Simulation summary

[PBE0-D3(BJ)//ωB97X-D3(BJ)] gas-phase ion-pair formation e⁻ + SnCl(NMe2)2 → Sn(NMe2)2⁺ + Cl⁻ + e⁻ (remark: not checked against measurements): thermochemical threshold at 0 K = 5.84 eV
[B2GP-PLYP-D3(BJ)//ωB97X-D3(BJ)] gas-phase dissociative electron attachment e⁻ + n-Si4H10 → SiH3SiH2SiH2SiH2⁻ + H, parent molecule: tetrasilane (remark: not checked against measurements): thermochemical threshold at 0 K = 1.72 eV
[B2GP-PLYP-D3(BJ)//ωB97X-D3(BJ)] the gas-phase dissociative electron attachment e⁻ + Fe(acac) → Fe + acac⁻, acac: acetylacetonato (remark: not checked against measurements; a ground state's spin is unsure): thermochemical threshold at 0 K = 0.65 eV
[ωB97M-V//ωB97X-D3(BJ)] gas-phase dissociative ionization e⁻ + Sc(SiMe3)Cl2 → Sc(SiMe3)Cl⁺ (rearranged) + Cl + 2 e⁻ (remark: not checked against measurements): thermochemical threshold at 0 K = 11.08 eV
[B2GP-PLYP-D3(BJ)//ωB97X-D3(BJ)] gas-phase ion-pair formation e⁻ + SiMe2(OSiMe3) → SiMe2⁺ + OSiMe3⁻ + e⁻ (remark: not checked against measurements): thermochemical threshold at 0 K = 9.37 eV
[B2GP-PLYP-D3(BJ)//ωB97X-D3(BJ)] gas-phase dissociative electron attachment e⁻ + MoCpMe(CO) → MoMe(CO) + Cp⁻ (remark: not checked against measurements; a ground state's spin is unsure): thermochemical threshold at 0 K = 2.39 eV
[B2GP-PLYP-D3(BJ)//ωB97X-D3(BJ)] gas-phase dissociative ionization e⁻ + ZnEtF → ZnF⁺ + C2H5 + 2 e⁻ (remark: not checked against measurements): thermochemical threshold at 0 K = 12.38 eV
[PBE0-D3(BJ)//ωB97X-D3(BJ)] the gas-phase dissociative electron attachment e⁻ + MgClI → MgI + Cl⁻ (remark: not checked against measurements): thermochemical threshold at 0 K = 1.05 eV
[PBE0-D3(BJ)//ωB97X-D3(BJ)] process e⁻ + La(SH)2 → La(SH)⁻ + SH (DEA, gas phase) (remark: not checked against measurements): thermochemical threshold at 0 K = 2.94 eV
[CCSD(T)//ωB97X-D3(BJ)] gas-phase dissociative electron attachment e⁻ + GeH3Me → GeH3⁻ + CH3 (remark: not checked against measurements): thermochemical threshold at 0 K = 1.71 eV
[PBE0-D3(BJ)//ωB97X-D3(BJ)] the gas-phase dissociative electron attachment e⁻ + GeOBr → GeBr⁻ + O (remark: not checked against measurements): thermochemical threshold at 0 K = 2.60 eV
[CCSD(T)//ωB97X-D3(BJ)] gas-phase dissociative electron attachment e⁻ + BMe3 → BMe2⁻ + CH3 (remark: not checked against measurements): thermochemical threshold at 0 K = 4.24 eV
[PBE0-D3(BJ)//ωB97X-D3(BJ)] reaction ScI2(OH)(g) + e⁻ → ScI(OH)⁺(g) + I(g) + 2e⁻ (remark: not checked against measurements): thermochemical threshold at 0 K = 10.23 eV
[ωB97M-V//ωB97X-D3(BJ)] the gas-phase ion-pair formation e⁻ + ZrCl → Zr⁺ + Cl⁻ + e⁻ (remark: not checked against measurements; a ground state's spin is unsure; an atom's spin-orbit lowering may be too small): thermochemical threshold at 0 K = 7.61 eV
[CCSD(T)//ωB97X-D3(BJ)] gas-phase ion-pair dissociation e⁻ + GeOCl2 → GeCl2⁺ + O⁻ + e⁻ (remark: not checked against measurements): thermochemical threshold at 0 K = 12.19 eV
[r2SCAN-D4//ωB97X-D3(BJ)] the gas-phase ion-pair formation e⁻ + BCl(NMe2) → B(NMe2)⁺ + Cl⁻ + e⁻ (remark: not checked against measurements): thermochemical threshold at 0 K = 8.59 eV